Calculated properties

GGA-PBEsol predicts that a (0001)-oriented film of zinc (Zn) (thickness ~7 Å, Ga replacing the outermost Zn atoms) has a nearest-neighbor distance averaged over all atoms of 2.612 Å, a vertical height h between the lowest and highest atoms of 4.922 Å and a first-neighbor distance from a substitutional site to the film's host atoms of 2.886 Å.
GGA-PBEsol gives the (100) surface of InGaSb2 (space group Pmn21) (8.9 Å film) a nearest-neighbor distance averaged over all atoms of 2.677 Å, a film thickness t from the outermost nuclear positions of 7.466 Å and a separation of the closest pair of atoms of 2.608 Å.
GGA-PBE predicts that a ZrGa2-type TiAl2(010) slab (6.1 Å thick layer) has a nearest-neighbor distance averaged over all atoms of 2.741 Å, a film thickness t from the outermost nuclear positions of 4.227 Å and a separation of the closest pair of atoms of 2.695 Å.
GGA-PBE predicts that a rhombohedral IrNi3(11-20) slab (space group R-3m, no. 166) (7.8 Å thick layer) has a nearest-neighbor distance averaged over all atoms of 2.437 Å, a film thickness t from the outermost nuclear positions of 6.504 Å and a separation of the closest pair of atoms of 2.371 Å.